{"compound": "gas-phase dissociative electron attachment e⁻ + MgPhCl → MgPh + Cl⁻", "method": "ωB97M-V//ωB97X-D3(BJ)", "remark": "not checked against measurements", "thermochemical threshold energy at 0 K [eV]": 1.31}
{"compound": "solid Ta(hmds)(CH2tBu)2(C3H9NSi) (CH2tBu has SMILES CC(C)(C)[CH2-], C3H9NSi has SMILES C[Si](C)(C)[N-2])", "system": "molecular crystal, space group P-1, 4 formula units per primitive cell", "method": "rev-vdW-DF2", "remark": "this method missed its lab check on differences between like compounds; this functional's sublimation energies depend on the pseudopotentials", "static sublimation energy (no vibrations) [kJ/mol]": 133.4, "sublimation enthalpy at 298 K (estimated as the static energy minus 2RT) [kJ/mol]": 128.4, "energy to separate the crystal into unrelaxed molecules [kJ/mol]": 140.5, "energy change of a free molecule on relaxing from its shape in the crystal [kJ/mol]": -7.1}